Simulation summary

With r²SCAN, we obtain for sigma-5 (210)[001] symmetric tilt grain boundary in fcc Cu with W impurity (solute coverage of one atom per 0.86 nm²) (remark: this method missed its lab check) a solute binding energy at the most stable site relative to a substitutional site in bulk Cu, negative if bound of -0.32 eV.